First-principles data

crystal, case, method, remark, result
gaseous In(dmp), name: (3-dimethylaminopropyl)indium, G0W0@ωB97X-D3(BJ)//ωB97X-D3(BJ), not checked against measurements, "IE of occupied level 14, numbered from the top with degenerate levels merged 20.2 eV; IE of occupied level 15, numbered from the top with degenerate levels merged 21.9 eV; IE of occupied level 16, numbered from the top with degenerate levels merged 22.8 eV; IE of occupied level 17, numbered from the top with degenerate levels merged 22.8 eV; IE of occupied level 18, numbered from the top with degenerate levels merged 23.5 eV; IE of occupied level 19, numbered from the top with degenerate levels merged 24.5 eV"
gaseous TeCl(NEt2), name: chloro(diethylamido)tellurium, G0W0@ωB97X-D3(BJ)//ωB97X-D3(BJ), not checked against measurements, "IE of occupied level 14, numbered from the top with degenerate levels merged 18.3 eV; IE of occupied level 15, numbered from the top with degenerate levels merged 20.7 eV; IE of occupied level 16, numbered from the top with degenerate levels merged 20.7 eV; IE of occupied level 17, numbered from the top with degenerate levels merged 23.2 eV; IE of occupied level 18, numbered from the top with degenerate levels merged 24.5 eV; IE of occupied level 19, numbered from the top with degenerate levels merged 24.6 eV"
gaseous ZnEt(NHtBu), name: (tert-butylamido)(ethyl)zinc, G0W0@ωB97X-D3(BJ)//ωB97X-D3(BJ), not checked against measurements, "IE of occupied level 14, numbered from the top with degenerate levels merged 14.9 eV; IE of occupied level 15, numbered from the top with degenerate levels merged 15.2 eV; IE of occupied level 16, numbered from the top with degenerate levels merged 15.6 eV; IE of occupied level 17, numbered from the top with degenerate levels merged 16.5 eV; IE of occupied level 18, numbered from the top with degenerate levels merged 16.5 eV; IE of occupied level 19, numbered from the top with degenerate levels merged 16.5 eV"
gaseous In(SiMe3)Cl2, name: dichloro(trimethylsilyl)indium, G0W0@ωB97X-D3(BJ)//ωB97X-D3(BJ), not checked against measurements, "IE of occupied level 14, numbered from the top with degenerate levels merged 23.6 eV; IE of occupied level 15, numbered from the top with degenerate levels merged 23.9 eV; IE of occupied level 16, numbered from the top with degenerate levels merged 25.1 eV; IE of occupied level 17, numbered from the top with degenerate levels merged 25.3 eV"
gaseous GaF3(thf), name: trifluoro(tetrahydrofuran)gallium, G0W0@ωB97X-D3(BJ)//ωB97X-D3(BJ), not checked against measurements, "IE of occupied level 14, numbered from the top with degenerate levels merged 21.1 eV; IE of occupied level 15, numbered from the top with degenerate levels merged 21.2 eV; IE of occupied level 16, numbered from the top with degenerate levels merged 25.3 eV; IE of occupied level 17, numbered from the top with degenerate levels merged 26.8 eV; IE of occupied level 18, numbered from the top with degenerate levels merged 26.8 eV; IE of occupied level 19, numbered from the top with degenerate levels merged 27.1 eV"
gaseous In(NEtMe)3, name: tris(ethylmethylamido)indium, G0W0@ωB97X-D3(BJ)//ωB97X-D3(BJ), not checked against measurements, "IE of occupied level 14, numbered from the top with degenerate levels merged 14.8 eV; IE of occupied level 15, numbered from the top with degenerate levels merged 15.3 eV; IE of occupied level 16, numbered from the top with degenerate levels merged 15.7 eV; IE of occupied level 17, numbered from the top with degenerate levels merged 16.1 eV; IE of occupied level 18, numbered from the top with degenerate levels merged 18.8 eV; IE of occupied level 19, numbered from the top with degenerate levels merged 19.2 eV"
gaseous TeCl(NMe2), name: chloro(dimethylamido)tellurium, G0W0@ωB97X-D3(BJ)//ωB97X-D3(BJ), not checked against measurements, "IE of occupied level 14, numbered from the top with degenerate levels merged 24.7 eV; IE of occupied level 15, numbered from the top with degenerate levels merged 28.2 eV"
gaseous ZnEt(vinyl), name: ethyl(vinyl)zinc, G0W0@ωB97X-D3(BJ)//ωB97X-D3(BJ), not checked against measurements, "IE of occupied level 14, numbered from the top with degenerate levels merged 23.6 eV; IE of occupied level 15, numbered from the top with degenerate levels merged 23.7 eV"